DFT results

α-cristobalite SiO2(101) with 4.9 single silanols per nm², surface O atom (bonded to H and Si, and to Ru of the adsorbate; level with the adsorbate-free surface's top heavy atom) beside the adsorbed product of the step O-H* + Ru(EtCp)(dmpd) → O-Ru(EtCp)* + Hdmpd (dmpd = 2,4-dimethylpentadienyl), coverage 0.61 per nm²; PBEsol ΔSCF on r²SCAN+rVV10 geometries (remark: its lab check passed, but had no case like this; the product may have lower forms); EB(O 1s) (adsorbate-free surface E_vac = 0, calibrated to one experimental line): 539.14 eV; O 1s CLS relative to the substrate component: 1.20 eV
adsorbate-free Ir (111) facet, O atom (bonded to 3 Ir of the surface; accepting an H bond from O) of reacted H2O2 (split into H2O (on Ir) and O (on Ir)), surface coverage 0.98 nm⁻²; r²SCAN ΔSCF on r²SCAN+rVV10 geometries (remark: other products may be lower); binding energy Eb of the oxygen 1s level with respect to the Fermi energy after calibration to one experimental line: 530.34 eV
adsorbate-free W (110) facet, O atom (bonded to C, and to W of the surface; accepting an H bond from O) of intact adsorbed acetylacetone (enol), surface coverage 0.88 nm⁻²; r²SCAN ΔSCF on r²SCAN+rVV10 geometries (remark: its lab check passed, but had no case like this); binding energy Eb of the oxygen 1s level with respect to the Fermi energy after calibration to one experimental line: 531.20 eV
hydroxylated monoclinic HfO2(-111), with 2.3 terminal OH and 2.3 bridging OH per nm²; HSE06 ΔSCF on r²SCAN+rVV10 geometries (remark: its lab check passed, but had no case like this); interior O 1s BE (depth ≈ 5 Å, vs. E_vac, one-point calibration to experiment): 535.20 eV
TiN(001)/a-Al₂O₃/TiN(001) MIM structure with 5.2 added oxygen atoms per nm², O atom (bonded to 1 Al at 1.81 Å and 2 Ti at 1.88 to 1.97 Å; 3.0 Å from the defect's centre; 1.8 Å into the amorphous Al2O3 from the electrode's outer plane) at interstitial O (2.1 Å into the amorphous Al2O3 from the electrode's outer plane) in a stack; r²SCAN ΔSCF (remark: atoms' shifts narrowly missed their lab check; one small model of the interface; the stack has a lower, rebuilt form; includes a wider rearrangement of the stack; atoms move off their sites; the oxide's binding energies are probably too high); binding energy of the oxygen 1s core level from the Fermi energy, calibrated using one experimental line: 530.24 eV
dimerized Si(100) (2×1) fully covered by OH/H pairs, one per dimer, with the OH groups in line along one side of the row, surface O atom (bonded to H and Si, and to Ga of the adsorbate; donating an H bond to O; level with the adsorbate-free surface's top heavy atom) beside intact adsorbed GaEt3, surface coverage 0.85 nm⁻²; PBEsol ΔSCF on r²SCAN+rVV10 geometries (remark: its lab check passed, but had no case like this); EB(O 1s) (adsorbate-free surface E_vac = 0, calibrated to one experimental line): 536.86 eV
hydroxylated (0001) surface of α-Al₂O₃ with a bridging OH density of 15.3 nm⁻², O atom (in CH3O3S; bonded to S, and to Al of the surface; accepting an H bond from O) of the adsorbed product of the step OH* + MeSO3H → O3SMe* + H2O, surface coverage 0.73 nm⁻²; HSE06 ΔSCF on r²SCAN+rVV10 geometries (remark: its lab check passed, but had no case like this; the product may have lower forms); EB(O 1s) (adsorbate-free surface E_vac = 0, calibrated to one experimental line): 536.50 eV; O 1s CLS relative to the substrate component: 2.35 eV
amorphous SiO2 between TiN(001) electrodes with 1.7 more O per nm², added O atom (bonded to 1 Si at 1.71 Å and 1 Ti at 1.78 Å with an angle of 110°; 2.0 Å into the amorphous SiO2 from the electrode's outer plane) at interstitial O (2.0 Å into the amorphous SiO2 from the electrode's outer plane) in a stack; LAK ΔSCF on r²SCAN geometries (remark: atoms' shifts narrowly missed their lab check; one small model of the interface; the oxide's binding energies are probably too high); binding energy of the oxygen 1s core level from the Fermi energy, calibrated using one experimental line: 529.93 eV